crystal	symmetry	case	functional	result
NbCo3Ge2	P4/mmm	-	WC	density of states within about 0.2 eV of the Fermi level 0.701 states/eV per atom; spin polarisation near the Fermi level 9.00 %; largest spin moment on one atom 0.459 μB
FeBSi	C2/m	-	BEEF-vdW	density of states within about 0.2 eV of the Fermi level 0.290 states/eV per atom; spin polarisation near the Fermi level -55.15 %; largest spin moment on one atom 0.623 μB
TiCo5Al4	P4/mmm	+1% uniaxial strain along [110]	DFT-r2SCAN	density of states within about 0.2 eV of the Fermi level 0.520 states/eV per atom; spin polarisation near the Fermi level 17.91 %; largest spin moment on one atom 0.544 μB
IrCuC4	Cmmm	-	DFT-r2SCAN	density of states within about 0.2 eV of the Fermi level 0.458 states/eV per atom
Sc2Pd3Ag	P4mm	-	HLE17	density of states within about 0.2 eV of the Fermi level 0.595 states/eV per atom
Cr5Ru3	Cmmm	-	PBEsol+SOC	density of states within about 0.2 eV of the Fermi level 0.964 states/eV per atom; largest spin moment on one atom 0.188 μB; largest orbital moment on one atom, in size 0.001 μB
ScAgGa	P-6m2	-	OFR2	density of states within about 0.2 eV of the Fermi level 0.695 states/eV per atom; mean Fermi velocity 4.382 10⁵ m/s
ScAgCuAl	F-43m	-	MS1	density of states within about 0.2 eV of the Fermi level 0.393 states/eV per atom; mean Fermi velocity 6.103 10⁵ m/s